Calculated properties

[r²SCAN with spin-orbit coupling] TeSe2O6 in Pa-3, cubic: split-off energy Δ0 at the VBM in r²SCAN = 0.006 eV, r2SCAN spin splitting at the valence band maximum = 0.000 meV, r²SCAN linear spin-splitting constant α_VBM = 0.00 eV Å, proportion of Rashba-type spin texture at the VB edge calculated with r²SCAN = 0.00 %, CB-edge spin splitting Δc from r2SCAN = 0.000 meV